Compound; Symmetry; System; Method; Remark; Lattice thermal conductivity reduction at 300 K [%]; Excess thermal resistivity at 300 K [m K/kW]
4H-SiC; #186; Ti_C, 4H, h-site C, charge +1, 1 unpaired electron, Ti relaxed away from the site like an interstitial beside a vacancy, defect density 1e20 cm⁻³, without free-carrier scattering, averaged over crystal directions; HSE06 (partly with r2SCAN force constants) + T-matrix and Boltzmann transport; "the same calculation in r2SCAN missed its lab check on dopants that give free carriers; the defect's scattering is probably a little low; leaves out scattering by the defect's spin or reorientation; from a small supercell, whose images affect the defect strongly"; 64; 3.7
cubic BAs; -; Na_B, 1×10²⁰ cm⁻³ defects in the -2 charge state, Na displaced on relaxation into an interstitial–vacancy-like pair, without phonon–carrier scattering; PBEsol (partly with r2SCAN force constants) + T-matrix and Boltzmann transport; "the same calculation in r2SCAN missed its lab check on dopants that give free carriers; from a small supercell, whose images affect the defect strongly; rough, as a distortion around the defect is nearly unstable"; 93; 10
periclase (MgO); -; Cu_Mg, charge-neutral paramagnetic centers with 1 unpaired electron, N_def = 1×10^20 cm^-3; HSE06 (partly with r2SCAN force constants) + T-matrix and Boltzmann transport; "the same calculation in r2SCAN missed its lab check; leaves out scattering by the defect's spin or reorientation; from a small supercell, whose images affect the defect strongly"; 24; 5.6
zincblende Ge0.5Si0.5; #216; Mg_Si, 1×10²⁰ neutral defects per cm³, each with 2 unpaired electrons, host modeled as ordered; PBEsol (partly with r2SCAN force constants) + T-matrix and Boltzmann transport; "the same calculation in r2SCAN missed its lab check; leaves out scattering by the defect's spin or reorientation; the change in the bonds probably reaches beyond the atoms calculated; rough, as its electronic state depends on the k-points; the real, disordered material conducts heat much less well"; 66; 18
beta-Ga2O3; #12; Au_Ga, octahedral Ga site, neutral charge state, defect concentration 1 × 10²⁰ cm⁻³, directionally averaged; HSE06 (partly with r2SCAN force constants) + T-matrix and Boltzmann transport; "the same calculation in r2SCAN missed its lab check; probably a little high, from the phonon mesh"; 18; 14
diamond cubic Si; -; Br_Si, 1 × 10²⁰ cm⁻³ defects in the +2 charge state, 1 unpaired electron each, excluding scattering by free carriers; PBEsol (partly with r2SCAN force constants) + T-matrix and Boltzmann transport; "the same calculation in r2SCAN missed its lab check on dopants that give free carriers; leaves out scattering by the defect's spin or reorientation; from a small supercell, whose images affect the defect strongly"; 60; 11
cubic ZnTe; -; As_Zn, +1 charge state, 1 × 10²⁰ defects per cm³, excluding phonon scattering by free carriers; PBEsol (partly with r2SCAN force constants) + T-matrix and Boltzmann transport; "the same calculation in r2SCAN missed its lab check on dopants that give free carriers; the defect's scattering is probably a little low; from a small supercell, whose images affect the defect strongly"; 58; 64
cubic diamond (carbon); -; substitutional erbium dopant, charge state +1, free-carrier scattering neglected, defect concentration 1 × 10²⁰ cm⁻³; r2SCAN + T-matrix and Boltzmann transport; "this method missed its lab check on dopants that give free carriers; may not be converged in the phonon mesh; rough, as its electronic state depends on the k-points; its structure depends on the supercell's size"; 88; 3.0
diamond-cubic Ge; -; Ir_Ge, -1 charge state, 1 × 10²⁰ defects per cm³, excluding phonon scattering by free carriers; r2SCAN + T-matrix and Boltzmann transport; "this method missed its lab check on dopants that give free carriers; rough, as its electronic state depends on the k-points"; 67; 33
w-AlN; -; Ti_i, defect conc. 1E20/cm3, q = +2, 2 unpaired e⁻, directional avg., excl. free-carrier scattering; HSE06 (partly with r2SCAN force constants) + T-matrix and Boltzmann transport; "the same calculation in r2SCAN missed its lab check on dopants that give free carriers; the defect's scattering is probably a little low; leaves out scattering by the defect's spin or reorientation"; 56; 3.8
ZnInGaO4; R3m; Co on Zn's site, ordered model, neutral, 3 unpaired electrons, 1e20 defects/cm³, averaged over directions; PBEsol (partly with r2SCAN force constants) + T-matrix and Boltzmann transport; "the same calculation in r2SCAN missed its lab check; leaves out scattering by the defect's spin or reorientation; the real, disordered material conducts heat much less well; probably a little high, from the phonon mesh; sensitive to a small gap between the defect's levels"; 1.4; 0.60
zincblende GaAs; -; Co_i, charge state +1, 2 unpaired electrons, free-carrier scattering neglected, defect concentration 1 × 10²⁰ cm⁻³; r2SCAN + T-matrix and Boltzmann transport; "this method missed its lab check on dopants that give free carriers; the defect's scattering is probably a little low; leaves out scattering by the defect's spin or reorientation"; 27; 8.6
argutite (GeO2); -; C_O, orientation-averaged, 1E20 defects/cm3, defect charge -1 e, 1 unpaired e⁻, free-carrier scattering not included; HSE06 (partly with r2SCAN force constants) + T-matrix and Boltzmann transport; "the same calculation in r2SCAN missed its lab check on dopants that give free carriers; the defect's scattering is probably a little low; leaves out scattering by the defect's spin or reorientation"; 8.1; 1.7
B1 N1; #216; Fe_i, 1 × 10²⁰ cm⁻³ defects in the -1 charge state, 1 unpaired electron each, excluding scattering by free carriers; PBEsol (partly with r2SCAN force constants) + T-matrix and Boltzmann transport; "the same calculation in r2SCAN missed its lab check on dopants that give free carriers; the defect's scattering is probably a little low; leaves out scattering by the defect's spin or reorientation; may not be converged in the phonon mesh; from a small supercell, whose images affect the defect strongly; sensitive to a small gap between the defect's levels"; 76; 3.6
zincblende InP; -; Pt_i, neutral point defects, number density 1·10²⁰ cm⁻³; HSE06 (partly with r2SCAN force constants) + T-matrix and Boltzmann transport; "the same calculation in r2SCAN missed its lab check; from a small supercell, whose images affect the defect strongly; rough, as an atom is too loosely held to be harmonic"; 82; 62
α-Al2O3; #167; Cr_Al, defect conc. 1E20/cm3, q = -1, 4 unpaired e⁻, directional avg., excl. free-carrier scattering; PBEsol (partly with r2SCAN force constants) + T-matrix and Boltzmann transport; "the same calculation in r2SCAN missed its lab check on dopants that give free carriers; the defect's scattering is probably a little low; leaves out scattering by the defect's spin or reorientation; sensitive to a small gap between the defect's levels"; 20; 7.0